PET-MAD-S 1.6 (machine-learned potential) run on Sr3SSe2 (space group P-3m1), -0.5% uniaxial strain along [1-100] finished: mean atomic volume = 29.6 Å^3/atom